Task: estimate the RPBE at r2SCAN's lattice result for an oxygen–gallium defect pair (O_i–Ga_Al) in α-alumina (R-3c) (charge +1, C1 symmetry, local vibrational mode: the only one, mainly a stretch of O-O) (remark: its lab check passed, but had no case like this).
Answer: harmonic wavenumber ν̃ 1093 cm-1

Task: estimate the r2SCAN+rVV10 result for the band of the Si-O stretch of OH bonded to Hf and Si (one mode per cell) at the reacting site after the step Hf-O-H* + Hf(NMe2)4 → Hf-O-Hf(NMe2)3* + HNMe2 (earlier: HfCl4 binds at O-H and loses Cl as HCl, then H2O replaces the grafted group's Cl with OH, releasing HCl (three times)) on α-cristobalite SiO2(101) with 4.9 single silanols per nm² (1.6 nm² cell) (remark: such values missed their lab check in r2SCAN+rVV10; the product may have lower forms).
Answer: band position (harmonic approximation) 862 cm-1 and harmonic wavenumber after deuteration (H → D) 873 cm-1

Task: estimate the PBEsol at r2SCAN's lattice result for an yttrium–silicon defect pair (Y_Ge–Si_Ge) in alpha-quartz germanium dioxide (P3_121) (charge -1, C1 symmetry, local vibrational mode: the highest of 7, mainly a stretch of O-Si) (remark: its lab check passed, but had no case like this; the structure may be metastable in r2SCAN).
Answer: harmonic wavenumber ν̃ 1030 cm-1

Q: What does rev-vdW-DF2 give for the band of the bend of SiH bonded to three Si (4 modes per cell) beside the reacting site before the step PH3(g) → PH2* + H* (at two bonded surface atoms (bare Si and bare Si)) on otherwise H-saturated Si(110) surface (1.3 nm² supercell)?
A: The ω_harm (intensity-weighted mean) is 603 cm-1.

Q: What does r2SCAN+rVV10 give for the band of the C-C stretch of CH3 bonded to C (mixed with the rock of CH3 bonded to C; N-C stretch of CH2 bonded to C and N; the lower in wavenumber of 2 such; 3 modes per cell) at the reacting site after the step Ge-H* + Hf(NEtMe)4 → Ge-Hf(NEtMe)3* + HNEtMe on hydrogen-terminated germanium (100)-(2×1) with one hydrogen atom at each end of every dimer (1.3 nm² supercell) (remark: the product may have lower forms)?
A: The ω_harm (intensity-weighted mean) is 900 cm-1 and the harmonic wavenumber after deuteration (H → D) is 737 cm-1.

Task: estimate the rev-vdW-DF2 result for the band of the scissor of NH2 bonded to Si (the lower in wavenumber of 2 such; one mode per cell) at the reacting site after the step N-H* + N-Hf(NH2)3* → (N)2Hf(NH2)2* + NH3 (earlier: HfCl4 binds at N-H and loses Cl as HCl, then NH3 replaces the grafted group's Cl with NH2, releasing HCl (three times)) on β-phase Si3N4 (0001) surface with areal densities of 6.0 NH2/nm² and 6.0 NH/nm² (1.5 nm² supercell) (remark: such values missed their lab check in r2SCAN+rVV10; the product may have lower forms).
Answer: band position (harmonic approximation) 1480 cm-1

Q: What does RPBE at r2SCAN's lattice give for a vacancy–nitrogen defect pair (Vac_O–N_O) in cubic cuprous oxide (Cu2O) (Pn-3m) (charge 0, Cs but nearly C2v symmetry, local vibrational mode: the 2nd highest of 3) (remark: its lab check passed, but had no case like this)?
A: The harmonic wavenumber ν̃ is 700 cm-1.

Q: What does r2SCAN+rVV10 give for the band of the antisymmetric C-H stretch of CH3 bonded to Si (the lower in wavenumber of 2 such; one mode per cell) at the reacting site after the step O-H* + O-SiMe2(NMe2)* → (O)2SiMe2* + HNMe2 (earlier: SiMe2(NMe2)2 binds at O-H and loses NMe2 as HNMe2) on amorphous InGaZnO4 with 6.9 OH per nm² (1.2 nm² cell) (remark: such values missed their lab check in r2SCAN+rVV10; one small patch, and a learned potential made the glass; the product may have lower forms)?
A: The band position (harmonic approximation) is 3058 cm-1, the anharmonic vibrational frequency in the Morse approximation is 2929 cm-1 and the harmonic wavenumber after deuteration (H → D) is 2263 cm-1.